First-principles data

r2SCAN meta-GGA gives a Zn atom (bonded to 4 O; 2.24 Å from the defect) at interstitial H (charge -1; as a hydroxyl; nearest metals Zn at 2.2 Å, Zn at 2.4 Å, Zn at 2.5 Å, Zn at 2.5 Å and Zn at 2.6 Å) in a-In-Zn-O (cation ratio In:Zn = 1:3) (remark: such values missed their lab check; a learned potential made the glass; it may ionize in a larger cell; metals trap two of the electrons, and in HSE06 such forms are almost never as stable as charge +1) a ⁶⁷Zn quadrupolar coupling constant C_Q of 38.1 MHz and an EFG tensor asymmetry of 0.28.
rev-vdW-DF2 predicts that an ordered monolayer of the amine C12H27N (R-NH2 → RNH2*, R = dodecyl) on bare Ta(110) substrate (4.35 molecules per nm², 1 per cell) (remark: not checked against measurements) has a ΔE$_{rxn}$ per molecule (vs uncoated surface + gas, negative if favourable) of -1.90 eV, a ΔE$_{rxn}$ per unit area (vs uncoated surface + gas, negative if exothermic) of -8.3 eV/nm² and a work function of the surface without the monolayer of 4.98 eV.
r2SCAN meta-GGA gives an O atom (bonded to 3 In and 1 Ga; 3.05 Å from the defect) at an O vacancy holding one H (charge +1; as H on metal; the missing O was bonded to 2 Ga and 1 Zn; nearest metals Ga at 1.8 Å, Zn at 1.9 Å, Ga at 2.8 Å, Ga at 3.2 Å and In at 3.5 Å) in amorphous InGaZnO_x (In/Ga/Zn molar ratio 10/1/1) (remark: such values missed their lab check; a learned potential made the glass) a nuclear quadrupole coupling constant C_Q of ¹⁷O of 3.57 MHz and an EFG tensor asymmetry of 0.47.
r²SCAN+rVV10 predicts that rocksalt Al$_{0.67}$Sc$_{0.33}$N co-doped with 2.08% Zn on the cation sublattice and 2.08% O on the anion sublattice (stress-free, one quasi-random Al31Sc16ZnN47O cell) has a cell volume normalized per cation site of 18.76 Å3.
rev-vdW-DF2 predicts that the band of the bend of OH bonded to Al (mixed with the Al-O stretch of OH bonded to Al; 4 modes per cell) at the reacting site before the step O-H* + HfCl4 → O-HfCl3* + HCl on AlN(10-10), with one OH on each top Al and one H on each top N (0.9 nm² cell) has an intensity-weighted band centre (harmonic) of 828 cm-1.
optB88-vdW//rev-vdW-DF2 gives the step Si$_2$H$_6$* → SiH$_3$SiH$_2$* + H* on Cl-precovered CsCl-type RuSi(110) (Ru/Si termination, 7.2 Cl nm⁻²) (0.97 nm² cell) (remark: the same calculation in rev-vdW-DF2 missed its lab check on clean surfaces' barriers; the surface itself rearranges; the layer rearranges into a higher form than its reference, and a lower one may exist; any barrier to entering the layer is left out) a transition-state energy relative to the gas-phase reactant of -0.87 eV.
HSE06 hybrid DFT predicts that S on O's site in HfZrO4 in Pc (on the O site with 2 Hf + 2 Zr neighbours at a mean 2.19 Å, net spin 0 μB at charge +6 and 1 μB at charge +5) (remark: it has rearranged away from the named sites; one charge is never the lowest (negative U); an unsure charge correction; a lower structure may be missing; such energies were too low in their lab check) has a photon energy of vertical emission on electron capture at charge +6, if radiative of 1.06 eV and an optical ionization energy (vertical) for electron detrapping from charge +5 of 5.11 eV.
rev-vdW-DF2 gives CH$_3$C(CH$_3$)N(ads) → CH$_3$C(CH$_2$)N(ads) + H(ads) on Al/Cu-terminated θ-CuAl$_2$(101) (remark: not checked against measurements) a ΔE$_r$ (each adsorbed species calculated separately) of 0.32 eV.
HSE06 hybrid DFT gives Sn on Zn's site with added H near the interface of amorphous Al2O3 on ZnO(11-20) (2.3 Å into the ZnO from interface 1) (remark: one site in one model; not checked against measurements) a H binding energy, E$_F$ at the valence band top of ZnO, reference interstitial H 5.5 Å into ZnO, positive when bound of 0.30 eV, a dissociation energy to interstitial H 5.5 Å inside the ZnO, Fermi level at the middle of the ZnO band gap of 0.30 eV and a H binding energy, interstitial reference 5.5 Å into the ZnO (positive = bound), n-type limit with E$_F$ at the ZnO CBM of 0.69 eV.
DD-PBE0 on HSE06 geometries gives a vacancy–nitrogen defect pair (VB–NB) in h-BN (at the measured lattice, charge 0, spin 1/2, about Cs symmetry, nucleus: B with 3 N at 1.40 to 1.46 Å, 2.84 Å from the atom with the most spin) an isotropic ¹¹B hyperfine coupling constant of -9.46 MHz, an axial part b of the boron-11 hyperfine tensor (where A∥ = a + 2b) of 2.63 MHz, a boron-11 quadrupole coupling constant (QCC) of 3.73 MHz and a site spin magnetisation (Voronoi-cell integration) of -0.004 electrons.
r²SCAN+rVV10 gives the etch step (*O)3Si(OSi(CH3)3) + HCl(g) → (*O)3SiCl + Si(CH3)3(OH)(g) (HCl replacing OSi(CH3)3) on a-SiO$_2$ slab with a trimethylsilyloxy surface density of 2.1/nm² and a surface OH density of 2.1/nm² (at the Si that starts bonded to O at 1.59, O at 1.61, O at 1.65 and O at 1.65 Å, whose 1.59 Å bond breaks, 1.45 nm² cell) (remark: this method missed its lab check on barriers; a higher saddle may lie on the way; one patch of a glass that a learned potential made; one site of one small amorphous model; the saddle covers only a later part of the step) an activation energy E$_a$ with respect to the adsorbed reactant state of 1.36 eV and an energy of the transition state with respect to the infinitely separated reactants of 0.96 eV.
TASK gives Ga substituting for Si near the Si$_3$N$_4$/Al$_{0.25}$Ga$_{0.75}$N interfaces on both polar faces (2.8 Å into the amorphous Si3N4 from interface 2, the N face, (000-1), of Al0.25Ga0.75N against Si3N4, at a site bonded to 4 N) (remark: one site in one model; not converged with the cell's size; the same calculation in HSE06 missed its lab check) an effective correlation energy U_eff at charge state -1 of 3.73 eV and an effective correlation energy U_eff at charge state -2 of -0.79 eV.